Computed values

AuBaGe$_2$Pd (Cmme) was studied in r²SCAN, where its length of lattice vector a equals 6.452 Å, its lattice parameter b equals 6.484 Å and its unit cell dimension c equals 10.43 Å.
Within GGA-PBEsol, a gallium-on-copper substitution in CuFePt$_6$ (P4/mmm) (1 in 4) is found to have a length of lattice vector a of 3.860 Å, a unit cell dimension c of 7.685 Å, a ⟨d⟩ from the doped site to its 12 NNs of 2.738 Å and an atomic volume change ΔΩ/Ω$_0$ of 0.526 %.